First-principles data

* MgHfBi, (100)-cut slab, thickness ≈ 11 Å, indexed as {110} in the underlying tetragonal cell, Cd substituted for the outermost Mg: HISS work function 4.2 eV
* MgSc2Pt2 (100) surface [P4/mbm], d_slab = 7.5 Å: GGA-PBEsol work function 3.5 eV
* Sr2Ca2SbBiO (100) surface [I4mm], d_slab = 7.1 Å: GGA-PBEsol work function 3.3 eV
* Mg6La2Ge3, (10-10)-cut slab, about 7 Å thick, orientation given in the ordered crystal's axes, with lead in place of the outermost germanium: r²SCAN work function 3.8 eV
* SnSi3C (11-20) surface [R3m], d_slab = 7.4 Å: r²SCAN+SOC work function 4.6 eV
* SrZn2 (10-10) surface [P6_3/mmc], d_slab = 10.0 Å: SOGGA work function 2.4 eV
* IrPd3 (100) surface [I4/mmm], d_slab = 5.8 Å: vdW-DF-cx work function 5.2 eV
* Ba2Ca3Ag2 (110) surface [C2/m], d_slab = 12.6 Å: r²SCAN work function 2.5 eV
* Sc2MnRh3 (100) surface [Cmmm], d_slab = 8.7 Å: HSEsol work function 4.1 eV
* MgYPt2 (110) surface [P4/mmm], d_slab = 4.9 Å: HSE12+SOC (remark: doubtful) work function 3.5 eV
* Pd7CuP2 (100) surface [I4/mmm], d_slab = 3.9 Å: BEEF-vdW work function 4.9 eV
* ZrNi3Ge2 (10-10) surface [P6_3/mmc], d_slab = 3.4 Å: DFT-LDA work function 4.6 eV